DFT results

compound, symmetry, theory, remark, result
GaMgAgSe3, Cm, r2SCAN+rVV10, -, percentage change in lattice constant a for a volume change of 1% 0.34; per cent change in b-axis length for a unit-cell volume change of 1 per cent 0.41; axial strain εc (%) at a volume strain of 1% 0.26
Mn2YBaO5, P4/nmm, r2SCAN+U, "In frozen waves, with the same functional and other k-points, the mode nearest to the one at 52 cm⁻¹ lies at 37, so that frequency is doubtful; In frozen waves, with the same functional and other k-points, the mode nearest to the one at 306 cm⁻¹ lies at 320, so that frequency is doubtful", percentage change in lattice constant a for a volume change of 1% 0.21; axial strain εc (%) at a volume strain of 1% 0.59
Mn2Sr2O5, Pbam, r2SCAN+U, -, percentage change in lattice constant a for a volume change of 1% 0.40; per cent change in b-axis length for a unit-cell volume change of 1 per cent 0.39; axial strain εc (%) at a volume strain of 1% 0.21
Ni3Ti-type Pd3Zr, -, r2SCAN, -, percentage change in lattice constant a for a volume change of 1% 0.33; axial strain εc (%) at a volume strain of 1% 0.34
2H-MoTe2, P63/mmc, r2SCAN+rVV10, -, percentage change in lattice constant a for a volume change of 1% 0.16; axial strain εc (%) at a volume strain of 1% 0.68
ZrTi2Ga4, I4/mmm, r2SCAN, -, percentage change in lattice constant a for a volume change of 1% 0.28; axial strain εc (%) at a volume strain of 1% 0.43
BaAg5, P6/mmm, r2SCAN, -, percentage change in lattice constant a for a volume change of 1% 0.43; axial strain εc (%) at a volume strain of 1% 0.15
AgGeF5, C2/c, r2SCAN, -, percentage change in lattice constant a for a volume change of 1% 0.22; per cent change in b-axis length for a unit-cell volume change of 1 per cent 0.75; axial strain εc (%) at a volume strain of 1% 0.10
double perovskite NdSr2SbO6, -, r2SCAN, -, percentage change in lattice constant a for a volume change of 1% 0.33; per cent change in b-axis length for a unit-cell volume change of 1 per cent 0.31; axial strain εc (%) at a volume strain of 1% 0.34
CrCa3N3, Cmcm, r2SCAN, -, percentage change in lattice constant a for a volume change of 1% 0.33; per cent change in b-axis length for a unit-cell volume change of 1 per cent 0.35; axial strain εc (%) at a volume strain of 1% 0.32
eta-Sn4Au, Ccce, r2SCAN, -, percentage change in lattice constant a for a volume change of 1% 0.32; per cent change in b-axis length for a unit-cell volume change of 1 per cent 0.34; axial strain εc (%) at a volume strain of 1% 0.34
Ir2BaP2, I4/mmm, r2SCAN, -, percentage change in lattice constant a for a volume change of 1% 0.20; axial strain εc (%) at a volume strain of 1% 0.61
AgGaTeS, I212121, r2SCAN+rVV10, -, percentage change in lattice constant a for a volume change of 1% 0.51; per cent change in b-axis length for a unit-cell volume change of 1 per cent 0.11; axial strain εc (%) at a volume strain of 1% 0.37
FeMn2SbO6, P21/c, r2SCAN+U, -, percentage change in lattice constant a for a volume change of 1% 0.34; per cent change in b-axis length for a unit-cell volume change of 1 per cent 0.25; axial strain εc (%) at a volume strain of 1% 0.39
telluronevskite (Bi3TeSe2), -, r2SCAN+rVV10, -, percentage change in lattice constant a for a volume change of 1% 0.12; axial strain εc (%) at a volume strain of 1% 0.75
Ti4GaC3, P63/mmc, r2SCAN, -, percentage change in lattice constant a for a volume change of 1% 0.30; axial strain εc (%) at a volume strain of 1% 0.39
KF·2H2O, Pmc21, r2SCAN+rVV10, -, percentage change in lattice constant a for a volume change of 1% 0.33; per cent change in b-axis length for a unit-cell volume change of 1 per cent 0.32; axial strain εc (%) at a volume strain of 1% 0.35
Ga5CoYb, P4/mmm, r2SCAN, -, percentage change in lattice constant a for a volume change of 1% 0.34; axial strain εc (%) at a volume strain of 1% 0.33
ZrRuSi, P-62m, r2SCAN, -, percentage change in lattice constant a for a volume change of 1% 0.31; axial strain εc (%) at a volume strain of 1% 0.38
La3BiO3, C2/m, r2SCAN, -, percentage change in lattice constant a for a volume change of 1% 0.40; per cent change in b-axis length for a unit-cell volume change of 1 per cent 0.15; axial strain εc (%) at a volume strain of 1% 0.41
Ge2SeS3, Cm, r2SCAN+rVV10, -, percentage change in lattice constant a for a volume change of 1% 0.39; per cent change in b-axis length for a unit-cell volume change of 1 per cent 0.08; axial strain εc (%) at a volume strain of 1% 0.59
Mg3PN, R-3c, r2SCAN, -, percentage change in lattice constant a for a volume change of 1% 0.33; axial strain εc (%) at a volume strain of 1% 0.35
orthorhombic palladium disulfide, Pbca, r2SCAN+rVV10, -, percentage change in lattice constant a for a volume change of 1% 0.03; per cent change in b-axis length for a unit-cell volume change of 1 per cent 0.05; axial strain εc (%) at a volume strain of 1% 0.92
CaMg3O4, Cmmm, r2SCAN, -, percentage change in lattice constant a for a volume change of 1% 0.33; per cent change in b-axis length for a unit-cell volume change of 1 per cent 0.33; axial strain εc (%) at a volume strain of 1% 0.34